When tricarbonyl(trimethylenemethane)ruthenium adsorbed on a full inhibitor layer of ethanol (bound by EtOH + OH* → C2H5O* + H2O; 5.4 per nm²) on amorphous Al$_2$O$_3$ with 7.2×10¹⁴ OH/cm² (1.11 nm² slab cell, gas phase at 10 Pa) is calculated with transition-state theory on r2SCAN+rVV10 (remark: not checked against measurements; one patch of a glass that a learned potential made; the slab has a lower form; with estimated vibrations), the log10 of the equilibrium fractional coverage of the molecular (non-dissociated) precursor state at 250 °C, ignoring its reactions is -9.0.

When (cyclopentadienyl)tris(dimethylamido)hafnium adsorbed on a full inhibitor layer of pyrrole (bound by pyrrole + OH* → C4H4N* + H2O; 3.3 per nm²), less one molecule per cell, on amorphous HfO2 with 6.7 OH per nm² (1.19 nm² cell, gas at 10 Pa) is calculated with transition-state theory on r2SCAN+rVV10 (remark: not checked against measurements; one patch of a glass that a learned potential made; with estimated vibrations), the log10 of the equilibrium fractional coverage of the molecular (non-dissociated) precursor state at 250 °C, ignoring its reactions is -2.8.

We ran transition-state theory on r2SCAN+rVV10 on bis(ethylbenzene)molybdenum adsorbed on a full inhibitor layer of acetylacetone (enol) (bound by Hacac → C5H7O2* + ½ H2; 2.7 per nm²), less one molecule per cell, on clean tungsten (110) surface (1.48 nm² slab cell, gas phase at 10 Pa) (remark: not checked against measurements; with estimated vibrations) and found that its log10 of the equilibrium fractional coverage of the molecular (non-dissociated) precursor state at 250 °C, ignoring its reactions is -3.2.

When benzotriazole adsorbed on amorphous SiO$_2$ with 4.1×10¹⁴ OH/cm² (1.45 nm² slab cell, gas phase at 10 Pa) is calculated with transition-state theory on rev-vdW-DF2//r2SCAN+rVV10 (remark: not checked against measurements; one patch of a glass that a learned potential made; the slab has a lower form), the log10 of the equilibrium fractional coverage of the molecular (non-dissociated) precursor state at 250 °C, ignoring its reactions is -2.0.